First-principles data

- V7Ni6B8 (P6/m): PBE largest local spin magnetic moment μ_spin 0.000 Bohr magnetons